First-principles data

* Na3Cl2Br [P-6m2, hexagonal]: PBEsol+D3 heat of formation -1.98 eV/atom
* Ba2SnPbTi4O12 [Amm2, orthorhombic]: GGA-PBEsol (remark: doubtful: it includes the strain energy of another functional's geometry) heat of formation -2.75 eV/atom
* CsRbMg2Br3I3 [P-6m2]: BLYP+D3 heat of formation -2.06 eV/atom
* CoPtNi6Si8 [Pm]: GGA-PBEsol heat of formation -0.62 eV/atom
* Y3In3AlGaN8 [Cm, monoclinic]: r²SCAN (remark: doubtful: it includes the strain energy of another functional's geometry) heat of formation -0.79 eV/atom
* ordered In0.75Ga0.25AlO3 [R3, rhombohedral]: MACE-MPA-0 (machine-learned potential) heat of formation -2.42 eV/atom
* Cs2BrCl [R-3m]: GGA-PBEsol heat of formation -1.97 eV/atom
* FePb2TaO6 [Fm-3m, cubic]: RPBE (remark: doubtful: it includes the strain energy of another functional's geometry) heat of formation -1.56 eV/atom
* ordered Na0.5Li0.5BaCa2N [Amm2, orthorhombic]: PBE+D3(BJ) (remark: doubtful: it includes the strain energy of another functional's geometry) heat of formation -0.38 eV/atom
* ScAlO3 [R32, rhombohedral]: WC (remark: doubtful: it includes the strain energy of another functional's geometry) heat of formation -3.28 eV/atom
* CdPSe3 [R-3, rhombohedral]: PET-OMAD-S+D3(BJ) (machine-learned potential) heat of formation -0.26 eV/atom
* Sr3MgNb2O9 [P-3m1, trigonal]: MACE-MPA-0 (machine-learned potential) heat of formation -3.02 eV/atom
* ordered Cd0.25Zn0.75O [Pm, monoclinic]: r²SCAN heat of formation -1.52 eV/atom
* ordered Ba0.5Ca0.5FCl [Imma, orthorhombic]: WC heat of formation -3.39 eV/atom
* HfSnO4 [P-421m]: MACE-MPA-0 (machine-learned potential) heat of formation -2.73 eV/atom
* CaMgScGe2 [Cmmm, orthorhombic]: GGA-PBE (remark: doubtful: it includes the strain energy of another functional's geometry) heat of formation -0.57 eV/atom
* Ga2AlIn3P4As2 [Cm, monoclinic]: GGA-PBE (remark: doubtful: it includes the strain energy of another functional's geometry) heat of formation -0.32 eV/atom
* WMoSi4 [C2/m]: WC (remark: doubtful: it includes the strain energy of another functional's geometry) heat of formation -0.48 eV/atom
* Zn6P3IBr2 [P31m, trigonal]: GGA-PBEsol heat of formation -0.37 eV/atom
* GeSb2SeTe3 [R3m]: rev-vdW-DF2 heat of formation -0.13 eV/atom
* TiOCl [Pmmn], sheet, 1 layer: MACE-MPA-0 (machine-learned potential) (remark: doubtful: it includes the strain energy of another functional's geometry) heat of formation -2.47 eV/atom
* Sc3GaO6 [R3, rhombohedral]: WC (remark: doubtful: it includes the strain energy of another functional's geometry) heat of formation -3.34 eV/atom
* ordered LiAl0.25Ga0.75C [P-43m, cubic]: r2SCAN+D3(BJ) heat of formation -0.04 eV/atom
* Ba3Si6N2O12 [P-3, trigonal]: r2SCAN+rVV10 (remark: doubtful: it includes the strain energy of another functional's geometry) heat of formation -3.02 eV/atom
* PtNiGeSi [Pmn2_1, orthorhombic]: GGA-PBE (remark: doubtful: it includes the strain energy of another functional's geometry) heat of formation -0.47 eV/atom
* FeB-type TiSi [Pnma, orthorhombic]: PET-OMat-S (machine-learned potential) heat of formation -0.77 eV/atom; vs experiment: formation enthalpy = -39.2 kcal/mol (298 K)
* zinc-blende InSb [F-43m, cubic]: GGA-PBE heat of formation -0.12 eV/atom; vs experiment: formation enthalpy = -30.5 kJ/mol (zincblende, 300 K)
* ordered Ba0.5Sr0.5TiO3 [I4mm, tetragonal]: r²SCAN heat of formation -3.43 eV/atom
* TiWCr2C2 [P4mm]: GGA-PBEsol heat of formation -0.34 eV/atom
* VMn [Pm-3m]: GGA-PBEsol (remark: doubtful: it includes the strain energy of another functional's geometry) heat of formation -0.31 eV/atom
* BAlAsSb [R3m]: PBE+rVV10L (remark: doubtful: it includes the strain energy of another functional's geometry) heat of formation 0.05 eV/atom
* ordered NaBiS1.5Te0.5 [Cm, monoclinic]: GGA-PBE heat of formation -0.68 eV/atom